Calculated properties

amorphous InGaZnO4 (cooled at 270 K/ps), O atom (bonded to 1 In and 2 Ga; 3.81 Å from the defect) at interstitial H (charge -1; as a hydroxyl; nearest metals Ga at 2.3 Å, Ga at 2.8 Å, In at 3.3 Å, In at 3.3 Å and In at 3.6 Å) by r2SCAN (remark: such values missed their lab check; a learned potential made the glass; metals trap two of the electrons, and in HSE06 such forms are almost never as stable as charge +1) => oxygen-17 quadrupolar coupling C_Q 5.36 MHz, quadrupole asymmetry parameter η 0.63